Computed values

| Crystal | Space group | Case | Theory | Result |
|---|---|---|---|---|
| PtSnSe4 | - | two-dimensional crystal, in-plane εxx = εyy = +0.75% | optB88-vdW | energy relative to the unstrained cell 1.169 meV/atom; mean in-plane stress, positive in tension 0.594 N/m |
| La4TeS3O4 | Cm | +0.5% biaxial strain in the (100) plane | PBE | energy relative to the unstrained cell 0.344 meV/atom; mean in-plane stress, positive in tension 0.636 GPa |